Computed values

YHf7O16 (Fm-3m) by r2SCAN0 → mean atomic volume 10.9 A^3/atom
galena (PbS) by HSE06 → theoretical smallest direct band-gap energy E_g,dir 0.81 eV, theoretical electronic band gap E_g with SOC included 0.31 eV [lab value: smallest direct gap = 0.41 eV (rocksalt, 300 K, direct), band gap = 0.4 eV (298 K)]
Zr₂CuSi₂ (#12) by r2SCAN+rVV10 → ΔE_f -0.83 eV/atom
Sc₅Co₄Ag (#123) by r2SCAN+rVV10 → shear modulus G 58 GPa, elastic modulus 146 GPa